{"compound": "monoclinic AgCrZrTe4", "space_group": "P2/m", "method": "SevenNet-l3i5 (machine-learned potential)", "heat of formation [eV/atom]": -0.42}
{"compound": "orthorhombic MnFePtNi", "space_group": "Pmmm", "method": "DFT (LDA)", "remark": "doubtful: it includes the strain energy of another functional's geometry", "heat of formation [eV/atom]": 0.07}
{"compound": "trigonal Ga6N5P", "space_group": "P3m1", "method": "PBE+D3(BJ)", "heat of formation [eV/atom]": -0.40}
{"compound": "orthorhombic W2IrPt", "space_group": "Pmm2", "method": "SevenNet-l3i5 (machine-learned potential)", "heat of formation [eV/atom]": -0.30}
{"compound": "rhombohedral LiCd5O3F5", "space_group": "R3m", "method": "DFT-PBEsol", "heat of formation [eV/atom]": -1.71}
{"compound": "CuAu-ordered GaInP2", "space_group": "P-4m2", "method": "PET-OMat-S (machine-learned potential)", "heat of formation [eV/atom]": -0.30}
{"compound": "TiTaMoAl9", "space_group": "Fmm2", "method": "DFT-PBE", "heat of formation [eV/atom]": -0.35}
{"compound": "tetragonal GeBiSbS4", "space_group": "I-4m2", "method": "SevenNet-0 (machine-learned potential)", "heat of formation [eV/atom]": -0.17}
{"compound": "cubic Sc3TlC", "space_group": "Pm-3m", "method": "DFT (LDA)", "heat of formation [eV/atom]": -0.76}
{"compound": "hexagonal BaW6O18", "space_group": "P6mm", "method": "DFT (LDA)", "remark": "doubtful: it includes the strain energy of another functional's geometry", "heat of formation [eV/atom]": -2.63}
{"compound": "orthorhombic In2Ga2AlSb5", "space_group": "Imm2", "method": "DFT-r2SCAN", "remark": "doubtful: it includes the strain energy of another functional's geometry", "heat of formation [eV/atom]": -0.22}
{"compound": "trigonal SnSiC2", "space_group": "P3m1", "method": "DFT-PBEsol", "heat of formation [eV/atom]": 0.40}